DFT results

tetragonal Zn<sub>4</sub>MnSe<sub>4</sub>Te (I-4) was studied in DFT-PBEsol, where its enthalpy of formation equals -0.52 eV/atom.
monoclinic Co<sub>10</sub>FeCu (Cm) was studied in DFT-PBEsol, where its enthalpy of formation equals 0.05 eV/atom.
Within hybrid DFT (HSE06), hexagonal TaCu<sub>3</sub> (P6<sub>3</sub>/mmc) is found to have an enthalpy of formation of 0.26 eV/atom.
Within hybrid DFT (HSE06), trigonal PbAs (P-3m1) (remark: doubtful: it includes the strain energy of another functional's geometry) is found to have an enthalpy of formation of 0.16 eV/atom.